First-principles data

[r2SCAN+rVV10] NH2/NH-terminated amorphous Si3N4 (4.3 NH2/nm², 4.3 NH/nm²), reaction [C4H11N]* + HfCl4 → [C4H11N]·HfCl4* at a full inhibitor layer of butylamine (bound by BuNH2 → C4H11N*; 1.7 per nm²), 1.16 nm² cell (remark: not checked against measurements; an unconfirmed saddle; its edge-sharing tetrahedra may be unusually reactive; one patch of a glass that a learned potential made; the reference layer relaxed to a lower form; the slab has a lower form): apparent activation energy relative to the separated reactants = -0.79 eV, activation energy from the adsorbed state = 1.58 eV
[r2SCAN+rVV10] amorphous HfO2 with 6.7 OH/nm², reaction [C2H3O2]* + HfCl4 → Cl* + [C2H3O2]HfCl3* at a full inhibitor layer of acetic acid (bound by AcOH + OH* → C2H3O2* + H2O; 6.7 per nm²), less one molecule per cell,, 1.19 nm² cell (remark: not checked against measurements; an unconfirmed saddle; one patch of a glass that a learned potential made): apparent activation energy relative to the separated reactants = -0.25 eV, activation energy from the adsorbed state = 1.40 eV
[HSE06-D3(BJ)//r2SCAN+rVV10] hydroxylated monoclinic ZrO2(-111), with 4.5 bridging OH per nm², reaction BuSH → SBu* + H* (by S-H scission; BuSH = butanethiol), 1.33 nm² cell (remark: r2SCAN+rVV10 missed its lab check on barriers): apparent activation energy relative to the separated reactants = -1.17 eV
[rev-vdW-DF2//r2SCAN+rVV10] amorphous SiO2 with 4.1 OH/nm², reaction O-H* + Ru(tmm)(CO)3 → O-Ru(CO)3(tmm·H)* (Ru(tmm)(CO)3 = tricarbonyl(trimethylenemethane)ruthenium) at a full inhibitor layer of trimethoxy(phenyl)silane (bound by SiPh(OMe)3 + H* → SiC8H11O2* + CH4O; 2.1 per nm²), less one molecule per cell,, 1.45 nm² cell (remark: not checked against measurements; from a constrained structure, not a true saddle; one patch of a glass that a learned potential made; the reference layer relaxed to a lower form; the slab has a lower form): apparent activation energy relative to the separated reactants = 0.94 eV, activation energy from the adsorbed state = 1.62 eV, shift of the transition-state energy by the inhibitor, inhibited less uninhibited surface, each at its best site = 0.70 eV
[r2SCAN+rVV10] amorphous Al2O3 with 7.2 OH per nm², reaction [C6H4N3]* + MoO2Cl2 → Cl* + [C6H4N3]MoO2Cl at a full inhibitor layer of benzotriazole (bound by benzotriazole + OH* → C6H4N3* + H2O; 3.6 per nm²), less one molecule per cell,, 1.11 nm² cell (remark: not checked against measurements; from a constrained structure, not a true saddle; one patch of a glass that a learned potential made; the slab has a lower form): apparent activation energy relative to the separated reactants = 0.48 eV, activation energy from the adsorbed state = 1.80 eV
[rev-vdW-DF2 on r2SCAN+rVV10 geometries] OSG (SiCOH) with two methyl groups per three Si atoms (modeled as Si27C18O45H54), reaction Si-O + NH3 → Si-NH2 + H-O of one molecule with one Si-O bond, at one 1.61 Å bond picked as typical, with the attacked Si bonded to 4 O, and the leaving O to 2 Si at an angle of 145° to the bond (remark: barely checked against measurements; the glass is a bond-switching model; probably about 0.2 eV too low, to judge by coupled cluster on molecules): ΔE‡ (relative to the separated gas molecule and glass) = 1.50 eV, barrier height from the molecule's lowest-energy configuration adjacent to the bond = 1.81 eV
[r2SCAN+rVV10] bare Cu(111), reaction [C6H6N]* + Hf(NO3)4 → NO3* + [C6H6N]Hf(NO3)3 at a full inhibitor layer of aniline (bound by aniline → C6H6N* + ½ H2; 5.4 per nm²), less one molecule per cell,, 1.48 nm² cell (remark: not checked against measurements; a higher saddle may lie on the way; a surface atom is drawn up, over an unknown barrier; an unconfirmed saddle): apparent activation energy relative to the separated reactants = 2.25 eV, activation energy from the adsorbed state = 2.71 eV
[rev-vdW-DF2 on r2SCAN+rVV10 geometries] Si28B6P4O75 model of BPSG with three B and two P for every 14 Si, reaction B-O + H2O → B-OH + H-O of one molecule with one B-O bond, at one 1.35 Å bond picked as typical, with the attacked B bonded to 3 O, and the leaving O to 1 B and 1 Si at an angle of 142° to the bond (remark: barely checked against measurements; the glass is a bond-switching model; probably about 0.2 eV too low, to judge by coupled cluster on molecules): ΔE‡ (relative to the separated gas molecule and glass) = 0.73 eV, barrier height from the molecule's lowest-energy configuration adjacent to the bond = 1.18 eV
[r2SCAN+rVV10] amorphous WO3 surface bearing 4.1 OH groups per square nanometer, a model of the native oxide on W metal, reaction O-H* + Ru(EtCp)2 → O-Ru(EtCp)* + EtCpH (Ru(EtCp)2 = bis(ethylcyclopentadienyl)ruthenium) at a full inhibitor layer of trimethoxy(propyl)silane (bound by Si(nPr)(OMe)3 + H* → SiC5H13O2* + CH4O; 2.0 per nm²), less one molecule per cell,, 1.46 nm² cell (remark: not checked against measurements; from a constrained structure, not a true saddle; one patch of a glass that a learned potential made): apparent activation energy relative to the separated reactants = 0.00 eV, activation energy from the adsorbed state = 1.04 eV, shift of the transition-state energy by the inhibitor, inhibited less uninhibited surface, each at its best site = 0.12 eV
[r2SCAN+rVV10] a-MoO3 with 4.1 OH/nm² (Mo native oxide model), reaction O-H* + Hf(NMe2)4 → O-Hf(NMe2)3* + HNMe2 (Hf(NMe2)4 = tetrakis(dimethylamido)hafnium) at a full inhibitor layer of (dimethylamino)trimethylsilane (bound by SiMe3(NMe2) + H* → SiC3H9* + C2H7N; 2.7 per nm²), 1.46 nm² cell (remark: not checked against measurements; a surface atom is drawn up, over an unknown barrier; from a constrained structure, not a true saddle; may be too low, as electrons probably enter the slab's coarsely sampled conduction band; one patch of a glass that a learned potential made; the top may be a constrained point on the way into the layer): apparent activation energy relative to the separated reactants = -0.11 eV
[r2SCAN+rVV10] model Ru native oxide: disordered RuO2 overlayer on Ru(0001), 3.8 OH per nm², reaction WF6 → WF5* + F* (with further changes of bonds), 1.57 nm² cell (remark: this method missed its lab check on barriers; one patch of a glass that a learned potential made): apparent activation energy relative to the separated reactants = -0.62 eV
[r2SCAN+rVV10] bare (110) face of tungsten, reaction HfCp(NMe2)3 → Hf(C5H5)(NMe2)2* + NMe2* (HfCp(NMe2)3 = (cyclopentadienyl)tris(dimethylamido)hafnium) at a full inhibitor layer of trimethylamine (bound by NMe3 → C3H8N* + ½ H2; 3.4 per nm²), less one molecule per cell,, 1.48 nm² cell (remark: not checked against measurements; from a constrained structure, not a true saddle; the inhibitors move aside, over an unknown barrier): apparent activation energy relative to the separated reactants = 2.27 eV, activation energy from the adsorbed state = 3.35 eV, shift of the transition-state energy by the inhibitor, inhibited less uninhibited surface, each at its best site = 5.24 eV
[r2SCAN+rVV10] bare Ru(0001), reaction TiCl4 → TiCl4* (between the inhibitors) at a full inhibitor layer of butanethiol (bound by BuSH → C4H9S* + ½ H2; 5.7 per nm²), less one molecule per cell,, 1.57 nm² cell (remark: not checked against measurements; the inhibitors move aside, over an unknown barrier; the top may be a constrained point on the way into the layer): apparent activation energy relative to the separated reactants = -0.33 eV
[HSE06-D3(BJ)//r2SCAN+rVV10] a-Si2N2O (NH2: 1.7 nm⁻², OH: 3.4 nm⁻², NH: 3.4 nm⁻²), reaction N-H* + HfCl4 → N-HfCl3* + HCl, 1.18 nm² cell (remark: r2SCAN+rVV10 missed its lab check on barriers; a lower path may exist; its edge-sharing tetrahedra may be unusually reactive; one patch of a glass that a learned potential made; the slab has a lower form): apparent activation energy relative to the separated reactants = -0.39 eV
[optB88-vdW//r2SCAN+rVV10] bare (111) face of platinum, reaction Ru(tmm)(CO)3 → Ru(tmm)(CO)2* + CO* (Ru(tmm)(CO)3 = tricarbonyl(trimethylenemethane)ruthenium) at a full inhibitor layer of acetylacetone (enol) (bound by Hacac → C5H7O2* + ½ H2; 2.4 per nm²), 1.67 nm² cell (remark: not checked against measurements; a higher saddle may lie on the way; from a constrained structure, not a true saddle): apparent activation energy relative to the separated reactants = 2.16 eV, activation energy from the adsorbed state = 2.95 eV, shift of the transition-state energy by the inhibitor, inhibited less uninhibited surface, each at its best site = 5.19 eV
[RPBE//r2SCAN+rVV10] bare TiSi2(001) in the C54 phase, reaction AcOH → C2H3O2* + H* (by C-H scission; AcOH = acetic acid), 1.57 nm² cell (remark: r2SCAN+rVV10 missed its lab check on barriers; the slab has a lower form): apparent activation energy relative to the separated reactants = 0.50 eV
[rev-vdW-DF2//r2SCAN+rVV10] clean TiN(100), reaction [C4H10O3P]* + Ru(tmm)(CO)3 → [C4H10O3P]Ru(tmm)(CO)2* + CO (Ru(tmm)(CO)3 = tricarbonyl(trimethylenemethane)ruthenium) at a full inhibitor layer of butylphosphonic acid (bound by BuPO3H2 → PC4H10O3* + ½ H2; 5.6 per nm²), less one molecule per cell,, 1.78 nm² cell (remark: not checked against measurements; from a constrained structure, not a true saddle): apparent activation energy relative to the separated reactants = 3.86 eV, activation energy from the adsorbed state = 4.30 eV
[optB88-vdW//r2SCAN+rVV10] Si(100)-(2×1), with one H on each dimer atom, reaction Si-H* + Ru(EtCp)2 → Si-Ru(EtCp)* + EtCpH (Ru(EtCp)2 = bis(ethylcyclopentadienyl)ruthenium) at a full inhibitor layer of butylphosphonic acid (bound by BuPO3H2 + H* → PC4H10O3* + H2; 5.1 per nm²), less one molecule per cell,, 1.18 nm² cell (remark: not checked against measurements; a structure isn't fully relaxed; a surface atom is drawn up, over an unknown barrier; from a constrained structure, not a true saddle; its electronic state is in doubt; other bonds change too): apparent activation energy relative to the separated reactants = 5.42 eV, activation energy from the adsorbed state = 6.44 eV
[r2SCAN+rVV10] Y2Si2O7 glass, reaction Y-O + H2O → Y-OH + H-O of one molecule with one Y-O bond, mean over 3 typical bonds (remark: barely checked against measurements; a learned potential made the glass; probably about 0.2 eV too low, to judge by coupled cluster on molecules; the search is unsure in glasses with a metal; many such bonds gave no path; at some sites the attacked bond doesn't fully break; at some sites the H passes by way of another atom): ΔE‡ (relative to the separated gas molecule and glass) = 0.66 eV
[rev-vdW-DF2 on r2SCAN+rVV10 geometries] hydrogenated amorphous silicon carbonitride (SiCN:H) with 39% H (modelled as Si36N22C28H54), reaction Si-CH3 + H2S → Si-SH + CH4 of one molecule with one Si-CH3 bond, at one 1.86 Å bond picked as typical, with the attacked Si bonded to 2 N and 2 C, and the leaving C to 3 H and 1 Si at angles of 110°, 111° and 112° to the bond (remark: barely checked against measurements; the glass is a bond-switching model; probably about 0.2 eV too low, to judge by coupled cluster on molecules): ΔE‡ (relative to the separated gas molecule and glass) = 2.02 eV, barrier height from the molecule's lowest-energy configuration adjacent to the bond = 2.20 eV
[HSE06-D3(BJ)//r2SCAN+rVV10] amorphous TiO2 with 4.1 OH/nm², reaction [C4H9S]* + Ru(EtCp)2 → EtCp* + [C4H9S]Ru(EtCp) (Ru(EtCp)2 = bis(ethylcyclopentadienyl)ruthenium) at a full inhibitor layer of butanethiol (bound by BuSH + OH* → C4H9S* + H2O; 2.7 per nm²), 1.46 nm² cell (remark: not checked against measurements; from a constrained structure, not a true saddle; one patch of a glass that a learned potential made; the constraint may raise the top; the products lie above the transition state): apparent activation energy relative to the separated reactants = 1.25 eV
[r2SCAN+rVV10] organosilicate glass (SiCOH) with one methyl group to each Si (modelled as Si22C22O33H66), reaction Si-CH3 + HF → Si-F + CH4 of one molecule with one Si-CH3 bond, at one 1.85 Å bond picked for a low product, with the attacked Si bonded to 3 O and 1 C, and the leaving C to 3 H and 1 Si at angles of 110°, 110° and 113° to the bond (remark: barely checked against measurements; the glass is a bond-switching model; probably about 0.2 eV too low, to judge by coupled cluster on molecules): ΔE‡ (relative to the separated gas molecule and glass) = 1.48 eV, barrier height from the molecule's lowest-energy configuration adjacent to the bond = 1.85 eV
[PBE0-D3(BJ) on r2SCAN+rVV10 geometries] amorphous hydrogenated silicon carbonitride (a-SiCN:H) containing 21 at.% hydrogen (Si46N32C26H28 model), reaction Si-H + NH3 → Si-NH2 + H2 of one molecule with one Si-H bond, mean over 3 typical bonds (remark: barely checked against measurements; the glass is a bond-switching model; this glass's gap and easiest reactions may be those of defects; probably about 0.2 eV too low, to judge by coupled cluster on molecules; at some sites a higher saddle may lie on the way): ΔE‡ (relative to the separated gas molecule and glass) = 1.85 eV, barrier height from the molecule's lowest-energy configuration adjacent to the bond = 1.90 eV
[rev-vdW-DF2 on r2SCAN+rVV10 geometries] amorphous SiO_x network with stoichiometry x = 1.5 (represented by Si44O66), reaction Si-Si + HF → Si-F + H-Si of one molecule with one Si-Si bond, at one 2.33 Å bond picked for a low transition state, with the attacked Si bonded to 2 O and 2 Si, and the leaving Si to 2 O and 2 Si at angles of 101°, 111° and 122° to the bond (remark: barely checked against measurements; the glass is a bond-switching model; probably about 0.2 eV too low, to judge by coupled cluster on molecules; the highest of 2 saddles): ΔE‡ (relative to the separated gas molecule and glass) = 0.55 eV, barrier height from the molecule's lowest-energy configuration adjacent to the bond = 0.92 eV